Calculated properties

r²SCAN gives Cl replacing O (Cl_O) (site 1 of 3) in SnGa2O4 [Ama2] (1 out of 24) a substitutional energy of 3.68 eV.
r²SCAN predicts that Sr replacing La (Sr_La) (18-fold site) in La2CoPd3Ge4 [P4mm] (1 out of 8) has a substitutional energy of 1.07 eV.
HSE predicts that O replacing S (O_S) (3-fold site) in SnGe4S2Te3 [Cm] (1 out of 6) (remark: doubtful: the cells may differ in a second way, such as a distortion that only some of them made, so their differences needn't come from the stated change) has a substitutional energy of -1.59 eV.
r²SCAN+rVV10 gives Ag replacing Ni (Ag_Ni) (4-fold site) in Ca2Ni3GaSi4 [C222] (1 out of 9) a substitutional energy of 0.63 eV.
rVV10 predicts that Ti replacing Zr (Ti_Zr) in Hf2Zr2VS10 [C2/m] (1 out of 4) has a substitutional energy of 0.71 eV.
SevenNet-l3i5 (machine-learned potential) gives Zn replacing Co (Zn_Co) (next to 2 Co, 6 Ni and 4 Pt) in Co3Pt2Ni3 [P-4m2] (1 out of 12) a substitutional energy of -0.51 eV.
GGA-PBEsol predicts that Cd replacing Zn (Cd_Zn) (site 4 of 7) in Zn7S4Se3 [Cm] (1 out of 14) has a substitutional energy of 0.46 eV.
HSE predicts that substitutional Sc (Sc_Mo) in molybdenum (1 out of 32) (remark: doubtful: it includes the strain energy of another functional's geometry) has a substitutional energy of 0.00 eV.
r²SCAN predicts that F substituting for O (site 2 of 3) in Ni3V2O8 [Cmce] (1 in 16) (remark: doubtful) has a substitutional energy of -0.20 eV.
GGA-PBEsol gives Hf substituting for Ir in NbIr3 [Pm-3m] (1 in 24) a substitutional energy of 0.66 eV.
PET-OMat-S (machine-learned potential) predicts that Zn replacing Cu (Zn_Cu) in Ag3Cu [P-6m2] (1 out of 9) has a substitutional energy of -0.52 eV.
optPBE-vdW gives Cd replacing Sb (Cd_Sb) in AuSbS2 [P-1] (1 out of 8) (remark: doubtful: it includes the strain energy of another functional's geometry) a substitutional energy of 0.64 eV.
r²SCAN+rVV10 gives Zn replacing Al (Zn_Al) in Ag7Al [P4/mmm] (1 out of 4) a substitutional energy of 0.01 eV.
r²SCAN predicts that S replacing O (S_O) (next to 6 Cd) in Cd4HgO5 [C2/m] (1 out of 15) has a substitutional energy of 1.69 eV.
r²SCAN predicts that Co replacing Au (Co_Au) (next to 4 Ag, 2 Au and 6 Zn) in Au5Ag2Zn5 [C2/m] (1 out of 15) has a substitutional energy of 0.88 eV.
r²SCAN gives W replacing In (W_In) in tetragonal silver indium selenide (1 out of 8) a substitutional energy of 3.24 eV.